Simulation summary

Within r²SCAN, the (100) surface of MgAgZn2 [I-4m2] (4.1 Å film) is found to have a surface energy of 0.87 J/m2.
A film with its surfaces parallel to the (100) planes of ScAlGe (about 8 Å thick (on the ordered crystal's own axes), with Tl for the outermost Al) was studied in GGA-PBEsol, where its work function equals 3.21 eV.
Within DFT-LDA, a two-dimensional crystal of ScSbS3 [#11] (1 layer) is found to have an ionization energy of 5.94 eV.
Within GGA-PBEsol, the point defect Bi_Ti (site 1 of 4) in HfTi4NbN6 [#156] (1 in 16) is found to have a substitution energy of 8.95 eV.
Within r²SCAN, a (11-20)-oriented surface of YAlCO [#166] (8.6 Å film) is found to have a surface energy of 1.89 J/m2.
Within r²SCAN, a (100)-oriented surface of Pd3Zn2O8 [#12] (9.4 Å film) is found to have an ionization energy of 7.09 eV.
Within PBEsol+SOC, RhCo2Ni2Al5 [#123] is found to have a density of states within about 0.2 eV of the Fermi level of 0.493 states/eV per atom, a largest spin moment on one atom of 0.130 μB and a largest orbital moment on one atom, in size of 0.005 μB.
Hf5Ta2C7 [C2/m] was studied in HSE, where its density of states within about 0.4 eV of the Fermi level equals 0.175 states/eV per atom.
The point defect Sb_Bi in orthorhombic BiCrO3 (1 in 8) was studied in DD-r²SCANH (remark: not the ground state), where its net spin moment of the cell equals 24 μB and its largest spin moment on one atom equals 2.584 μB.
Sc3InGa4O12 [#12] was studied in r²SCAN+D3(BJ) (remark: doubtful: it includes the strain energy of another functional's geometry), where its energy of mixing from InGaO3 and ScGaO3 in the P63/mmc structure equals 7.791 meV/atom.
Within r²SCAN+SOC, Mg4PdAu2 [#166] is found to have a volume of 18.5 Å³/atom.
Within r²SCAN+D3(BJ)-ATM+SOC, RbGaF3 [#2] (remark: doubtful) is found to have a mean electron effective mass of 1.11 m_e.
Within HSE, a (100)-oriented surface of Fr2NbSeBr5 [#107] (7.6 Å film) is found to have a calculated band gap of 2.62 eV.
Within r²SCAN, a (101)-oriented surface of YRhPO [#129] (10.5 Å film) is found to have a density of states within about 0.2 eV of the Fermi level of 0.135 states/eV per atom.
A (100)-oriented surface of Ba2Sr2P2O [#139] (9.6 Å film) was studied in SG4 (remark: doubtful: it includes the strain energy of another functional's geometry), where its surface energy equals 0.64 J/m2.
Within PET-OMAD-S (machine-learned potential), a neutral Y vacancy (site 2 of 3) in Mg4Y5Ag [P4/mmm] (40-atom cell, from the pure elements) is found to have a formation energy of 1.59 eV.